gas-phase dissociation SiMe2Cl → SiMe2 + Cl / ωB97M-V//ωB97X-D3(BJ) (remark: not checked against measurements) / bond dissociation energy (BDE) at 0 K: 3.69 eV
(0001)-oriented fluorinated wurtzite ZnO with 5.6 × 10¹⁴ bridging F/cm², after replacement of 5.5 × 10¹⁴ O/cm² with 2 F per O atom, reaction O(surface) + 2 HF(g) → 2 F(surface) + H2O(g), 1.08 nm² cell / r²SCAN+rVV10 (remark: not checked against measurements; the polar slab has an unscreened field) / mean ΔE_rxn from zero up to this coverage: -1.79 eV / mean reaction energy between 3.7 nm⁻² and this coverage: -1.79 eV
fluorinated rutile SnO2(110), with 4.7 terminal F and 4.7 bridging F per nm², after replacing 0.8 O per nm² by 2 F each, 1.29 nm² cell / r²SCAN+rVV10 (remark: a rebuilt layer, which a real surface needn't reach; sensitive to the slab's thickness) / mean net atomic charge (Bader) of added F with 1 Sn neighbours: -0.66 e / average F–Sn bond length of added F bonded to 1 Sn: 1.873 Å
tetragonal P42/nmc ZrO2 with Gd substituting 6.25% of the cation sites and charge-compensating vacancies on 1.56% of the O sites, clamped to the polar phase's (111) plane at +2% biaxial strain, in its own lowest orientation, one quasi-random Zr30Gd2O63 cell / r²SCAN+rVV10 (remark: the tetragonal cell is distorted, and is tetragonal only on average) / V per cation: 34.62 Å³ / half the trace of the in-plane stress tensor (tensile positive): 4.1 GPa
β-Si3N4(0001) slab terminated by 6.0 NH2 and 6.0 NH per square nanometer of surface, F atom (in a molecule with no bond to the surface; bonded to H; accepting an H bond from N, donating an H bond to N) of intact adsorbed HF, coverage 0.67 per nm² / r²SCAN+rVV10 / bond distance R(F–H): 1.02 Å / d(H···A) of the H-bond accepted from N: 2.14 Å / hydrogen-bond distance from the donated H to the N acceptor: 1.47 Å / height h above the top non-H atom of the adsorbate-free slab: 1.5 Å
P adlayer on IrSi(011) with Si termination, indexed with b < a < c, 1.57 nm² cell / RPBE//rev-vdW-DF2 (remark: not checked against measurements; lies above a mixture of thinner and denser layers in rev-vdW-DF2) / adsorbate formation energy averaged over the layer, 2.5 nm⁻², with chemical potentials set by PH3(g) and H2(g): -0.54 eV / adsorbate formation energy averaged over the layer, 12.7 nm⁻², with chemical potentials set by PH3(g) and H2(g): -0.30 eV
hydrogenated a-SiCN containing 21 atom % H (Si46N32C26H28 supercell), one CO molecule / r²SCAN+rVV10 (remark: not checked against measurements; the glass is a bond-switching model; for the intact gas, which may also react with the glass; may be too low, as a cell with no path isn't counted; in some cells the gas reacts beyond the saddle) / median activation energy of permeability for 3 model cells (peak of the lowest-barrier path across the glass, gas-phase reference): 1.38 eV / median ZPE-corrected permeation barrier over 3 cells, from the free gas to the highest point of the easiest path through the amorphous network: 1.45 eV
the aqueous cleavage of the Ge-S bond of Ge(OH)3-SGeH3 (a cluster model of sulfur-passivated germanium) by water, 3 further explicit waters, in pure water, associative path / ωB97M-V/C-PCM//B3LYP-D4 (remark: this method missed its lab check) / Gibbs energy change ΔG for forming the prereaction complex from the separated reactants at 25 °C: 13.3 kJ mol⁻¹ / ΔG‡(TS1) relative to separated reactants (Ge–O formation + 2 H transfers, 25 °C): 73.9 kJ mol⁻¹ / ΔG(separated reactants → intermediate adduct) at 25 °C: 69.9 kJ mol⁻¹ / relative free energy of TS2 at 25 °C (Ge-S cleavage, separated reactants taken as zero): 93.1 kJ mol⁻¹ / relative free energy of the product complex (PC) at 25 °C, with the sum of the isolated reactants set to zero: 33.3 kJ mol⁻¹
the gas-phase dissociative ionization e⁻ + VOBr2 → VOBr⁺ + Br + 2 e⁻ / ωB97M-V//ωB97X-D3(BJ) (remark: not checked against measurements) / thermochemical threshold Eth(0 K): 11.97 eV
bare anatase TiO2(101), Cl atom (in Cl3MoO; bonded to Mo; Cl-Mo 2.29 Å) of reacted MoOCl4 (split into Cl3MoO (on O and Ti) and Cl (on Ti)), coverage 0.86 per nm² / r²SCAN on r²SCAN+rVV10 geometries (remark: other products may be lower) / Bader charge on Cl in the ground state: -0.44 e / Q_Bader of Cl (final state, incl. core-hole charge): 0.13 e / Bader electron gain ΔN of the adsorbate in response to core ionization (overestimates the transferred charge): 0.31
reaction [NbOCl2(OH)2(H2O)]⁻(aq) ⇌ [NbOCl2(OH)3]²⁻(aq) + H⁺(aq) / LC-ωPBE-D3(BJ)/SMD//B3LYP-D4 with no outer waters and a literature proton hydration energy (remark: the same calculation in ωB97M-V/SMD missed its lab check; the method's mean absolute error on like measurements is 4.1 log units) / pK_a at 25 °C: 7.8
Si(100)-(2×1), with one OH and one H on each dimer, and every OH on the same side of the row, reaction O-H* + MgCp2 → O-Mg(C5H5)* + CpH (first ligand exchange), 1.18 nm² cell / RPBE//r²SCAN+rVV10 (remark: r2SCAN+rVV10 missed its lab check on barriers; a higher saddle may lie on the way) / E_act (adsorbed reactants → TS): 0.21 eV / TS energy relative to isolated reactants: 0.89 eV / Ea,rev (from adsorbed products): 0.55 eV / overall energy barrier including desorption (largest rise from any state to a subsequent one): 0.89 eV
gas-phase reaction MoCl5 + HOSiH2OSiH2OH → Mo(OSiH2OSiH2OH)Cl4 + HCl, path: proton relay through the neighboring OH; second reactant: a molecular model of a pair of neighbouring silanols; surface modeled: silica / transition-state theory with Eckart tunneling on ωB97M-V//ωB97X-D3(BJ) (remark: not checked against measurements; the direct proton transfer may be lower; overstated, as the saddle lies below the reactants) / log10 of the per-collision reaction probability at 100 °C in the high-pressure limit: -5.7 / log10 of the per-collision reaction probability at 200 °C in the high-pressure limit: -6.1 / log10 of the per-collision reaction probability at 300 °C in the high-pressure limit: -6.4 / log10 of the per-collision reaction probability at 400 °C in the high-pressure limit: -6.6
indium gallium zinc oxide (ZnInGaO4) in R3m, vanadium incorporated on the indium sublattice, ordered model, charge +2, no free-carrier scattering, 1e20 defects/cm³, averaged over directions / r²SCAN + T-matrix and Boltzmann transport (remark: this method missed its lab check on dopants that give free carriers; the defect's scattering is probably a little low; the change in the bonds probably reaches beyond the atoms calculated; the real, disordered material conducts heat much less well) / κL at 200 K: 29.3 W/m-K / κL at 400 K: 13.9 W/m-K / κL at 600 K: 9.33 W/m-K
Zr2Si in I4/mcm, randomly placed Si vacancies, 6.2 per 100 lattice sites, or 19% of the Si sites / PBEsol / typical nearest-neighbour Si–Si separation: 2.61 Å / typical shortest Si–Zr distance for each Si atom: 2.77 Å / typical nearest-neighbour Zr–Zr separation: 2.90 Å
polar orthorhombic (Pca21) ZrO2 with La on 3.12% of the cation sites, Gd on 3.12% of the cation sites and compensating vacancies on 1.56% of the O sites, stress-free, one quasi-random Zr30LaGdO63 cell / PBEsol (remark: not checked against measurements; 4f levels left out) / computed energy gap (counting any defect levels): 3.36 eV